When the reaction 1/2 Cl2(g) → Cl(surface) on Si(111), with one Cl on each top Si atom, after adsorbing 5.2 Cl per nm² (1.15 nm² cell) is calculated with r2SCAN+rVV10 (remark: this method missed its lab check on metals; a rebuilt layer, which a real surface needn't reach), the average reaction energy from zero to this coverage is -1.15 eV and the mean energy of reaction for raising the coverage from 3.5 per nm² to this value is -1.81 eV.

We ran r2SCAN+rVV10 on the reaction H(g) → H(surface) on nickel (111) surface, bare before adsorption, with 14.4 × 10¹⁴ H atoms/cm² adsorbed (surface area of 0.62 nm² per cell) (remark: this method missed its lab check) and found that its average reaction energy from zero to this coverage is -2.89 eV.

We ran rev-vdW-DF2//r2SCAN+rVV10 on the reaction O(surface) + 2 HCl(g) → 2 Cl(surface) + H2O(g) on initially bare monoclinic ZrO2(-111), after replacing 5.3 O per nm² by 2 Cl each (1.33 nm² cell) (remark: not checked against measurements; a rebuilt layer, which a real surface needn't reach) and found that its average reaction energy from zero to this coverage is -0.99 eV and its mean energy of reaction for raising the coverage from 3.0 per nm² to this value is -0.19 eV.

When the reaction HBr(g) → Br(surface) + 1/2 H2(g) on iridium (111) surface, bare before adsorption, with 7.9 × 10¹⁴ Br atoms/cm² adsorbed (surface area of 0.76 nm² per cell) is calculated with r2SCAN+rVV10 (remark: this method missed its lab check), the average reaction energy from zero to this coverage is -1.20 eV.

When the reaction Br(g) → Br(surface) on Br-adsorbed TiN(100) (θ = 8.4 Br/nm², initially adsorbate-free surface) (surface area of 0.71 nm² per cell) is calculated with rev-vdW-DF2//r2SCAN+rVV10 (remark: not checked against measurements), the average reaction energy from zero to this coverage is -2.88 eV.

When the reaction HCl(g) → HCl(surface, split or whole) on initially clean, siloxane-terminated α-quartz SiO<sub>2</sub>(0001) surface after adsorption of 4.9 HCl molecules per nm² (surface area of 1.44 nm² per cell) is calculated with r2SCAN+rVV10 (remark: not checked against measurements; a rebuilt layer, which a real surface needn't reach), the average reaction energy from zero to this coverage is -0.80 eV and the mean energy of reaction for raising the coverage from 3.5 per nm² to this value is -0.93 eV.

When the reaction 1/2 F2(g) → F(surface) on molybdenum (110) surface, bare before adsorption, with 28.6 × 10¹⁴ F atoms/cm² adsorbed (surface area of 0.84 nm² per cell) is calculated with rev-vdW-DF2//r2SCAN+rVV10 (remark: r2SCAN+rVV10 missed its lab check; a rebuilt layer, which a real surface needn't reach), the average reaction energy from zero to this coverage is -3.40 eV and the mean energy of reaction for raising the coverage from 21.5 per nm² to this value is -2.88 eV.

When the reaction OH(surface) + HCl(g) → Cl(surface) + H2O(g) on GaN(0001) surface with 3/4 ML OH and 1/4 ML H<sub>2</sub>O atop Ga, after substitution of Cl for 1.0 OH per nm² (surface area of 1.05 nm² per cell) is calculated with rev-vdW-DF2//r2SCAN+rVV10 (remark: not checked against measurements; the polar slab has an unscreened field; the starting surface has a lower form), the average reaction energy from zero to this coverage is -0.61 eV.

We ran rev-vdW-DF2//r2SCAN+rVV10 on the reaction O(surface) + F2(g) → 2 F(surface) + 1/2 O2(g) on (-111) surface of monoclinic HfO<sub>2</sub>, bare at first, after ligand exchange of 1.5 O per nm² at a ratio of 2 F per O (surface area of 1.31 nm² per cell) (remark: not checked against measurements) and found that its average reaction energy from zero to this coverage is -5.31 eV.

When the reaction NH3(g) → N(surface) + 3/2 H2(g) on initially clean Ge(100)-p(2×2) with buckled dimers after adsorption of 1.6 N atoms per nm² (surface area of 1.28 nm² per cell) is calculated with RPBE//r2SCAN+rVV10 (remark: r2SCAN+rVV10 missed its lab check on metals; a rebuilt layer, which a real surface needn't reach), the average reaction energy from zero to this coverage is 1.39 eV.

When the reaction HCl(g) → HCl(surface, split or whole) on hydroxylated β-Ga2O3(010), with 5.8 terminal OH and 5.8 bridging OH per nm², after adsorbing 2.9 HCl per nm² (1.37 nm² cell) is calculated with r2SCAN+rVV10 (remark: not checked against measurements), the average reaction energy from zero to this coverage is -1.47 eV and the mean energy of reaction for raising the coverage from 1.5 per nm² to this value is -1.32 eV.

We ran RPBE//r2SCAN+rVV10 on the reaction O(surface) + 2 HF(g) → 2 F(surface) + H2O(g) on rearranged form of fluorinated rutile TiO2(110), with terminal F and bridging F, after replacing 3.5 O per nm² by 2 F each (surface area of 1.15 nm² per cell) (remark: not checked against measurements; a rebuilt layer, which a real surface needn't reach; sensitive to the slab's thickness) and found that its average reaction energy from zero to this coverage is -0.67 eV and its mean energy of reaction for raising the coverage from 2.6 per nm² to this value is -0.14 eV.

We ran rev-vdW-DF2//r2SCAN+rVV10 on the reaction 1/2 O2(g) → O(surface) on tungsten (110) surface, bare before adsorption, with 14.2 × 10¹⁴ O atoms/cm² adsorbed (surface area of 0.85 nm² per cell) (remark: r2SCAN+rVV10 missed its lab check) and found that its average reaction energy from zero to this coverage is -4.06 eV and its mean energy of reaction for raising the coverage from 10.6 per nm² to this value is -3.62 eV.

When the reaction 1/2 F2(g) → F(surface) on diamond(100)(2×1) + 23.7 F/nm², adsorbed on the bare symmetric-dimer surface (surface area of 1.01 nm² per cell) is calculated with rev-vdW-DF2//r2SCAN+rVV10 (remark: r2SCAN+rVV10 missed its lab check on metals; a rebuilt layer, which a real surface needn't reach; r2SCAN+rVV10's magnetism here may be an artefact), the average reaction energy from zero to this coverage is -2.92 eV and the mean energy of reaction for raising the coverage from 19.8 per nm² to this value is -2.79 eV.

We ran r2SCAN+rVV10 on the reaction H2S(g) → S(surface) + H2(g) on copper (111) surface, bare before adsorption, with 1.5 × 10¹⁴ S atoms/cm² adsorbed (surface area of 0.66 nm² per cell) (remark: this method missed its lab check) and found that its average reaction energy from zero to this coverage is -1.47 eV.

We ran RPBE//r2SCAN+rVV10 on the reaction N(surface) + 3 HBr(g) → 3 Br(surface) + NH3(g) on formerly bare AlN(10-10) after exchanging 3.2 N per nm² for Br at 3 Br per N (surface area of 0.93 nm² per cell) (remark: not checked against measurements; a rebuilt layer, which a real surface needn't reach) and found that its average reaction energy from zero to this coverage is -2.62 eV and its mean energy of reaction for raising the coverage from 2.2 per nm² to this value is -0.72 eV.

We ran rev-vdW-DF2//r2SCAN+rVV10 on the reaction HCl(g) → HCl(surface, split or whole) on HCl-adsorbed a-InGaZnO<sub>4</sub> (6.0 HCl/nm², initially bare surface) (surface area of 1.16 nm² per cell) (remark: not checked against measurements; a rebuilt layer, which a real surface needn't reach; one patch of a glass that a learned potential made) and found that its average reaction energy from zero to this coverage is -1.72 eV and its mean energy of reaction for raising the coverage from 3.4 per nm² to this value is -1.30 eV.

We ran RPBE//r2SCAN+rVV10 on the reaction 1/2 Cl2(g) → Cl(surface) on aluminum (110) surface, bare before adsorption, with 2.2 × 10¹⁴ Cl atoms/cm² adsorbed (surface area of 0.90 nm² per cell) (remark: r2SCAN+rVV10 missed its lab check) and found that its average reaction energy from zero to this coverage is -2.15 eV and its mean energy of reaction for raising the coverage from 1.1 per nm² to this value is -2.12 eV.

We ran RPBE//r2SCAN+rVV10 on the reaction HCl(g) → Cl(surface) + 1/2 H2(g) on (010)-oriented NiSi (Pnma axes, b shortest) with 14.2 chlorine atoms per square nanometer adsorbed on its previously bare surface (surface area of 1.13 nm² per cell) (remark: not checked against measurements; a rebuilt layer, which a real surface needn't reach; the starting surface has a lower form) and found that its average reaction energy from zero to this coverage is -0.42 eV.

When the reaction HCl(g) → HCl(surface, split or whole) on initially clean bixbyite Y<sub>2</sub>O<sub>3</sub>(111) after adsorption of 0.5 HCl/nm² (surface area of 1.94 nm² per cell) is calculated with RPA@PBEsol//r2SCAN+rVV10 (remark: not checked against measurements), the average reaction energy from zero to this coverage is -3.37 eV.

We ran RPBE//r2SCAN+rVV10 on the reaction O(surface) + Cl2(g) → 2 Cl(surface) + 1/2 O2(g) on initially bare NiO(100), after replacing 2.9 O per nm² by 2 Cl each (1.38 nm² cell) (remark: not checked against measurements; a rebuilt layer, which a real surface needn't reach) and found that its average reaction energy from zero to this coverage is -0.61 eV.

When the reaction HCl(g) → HCl(surface, split or whole) on HCl-adsorbed MgO(100) (surface density 2.8 HCl nm⁻², no preadsorbed species) (surface area of 1.41 nm² per cell) is calculated with HSE06//r2SCAN+rVV10 (remark: not checked against measurements; a rebuilt layer, which a real surface needn't reach), the average reaction energy from zero to this coverage is -1.26 eV and the mean energy of reaction for raising the coverage from 0.7 per nm² to this value is -1.28 eV.

We ran rev-vdW-DF2//r2SCAN+rVV10 on the reaction O(surface) + 2 HBr(g) → 2 Br(surface) + H2O(g) on initially bare wurtzite ZnO(10-10) after replacing 3.0 O per nm² by 2 Br apiece (surface area of 1.34 nm² per cell) (remark: not checked against measurements; a rebuilt layer, which a real surface needn't reach) and found that its average reaction energy from zero to this coverage is -2.50 eV and its mean energy of reaction for raising the coverage from 1.5 per nm² to this value is -2.50 eV.

We ran rev-vdW-DF2//r2SCAN+rVV10 on the reaction Cl(g) → Cl(surface) on rearranged form of bare C54-TiSi2(001), after adsorbing 0.6 Cl per nm² (surface area of 1.57 nm² per cell) (remark: not checked against measurements; a rebuilt layer, which a real surface needn't reach) and found that its average reaction energy from zero to this coverage is -4.03 eV.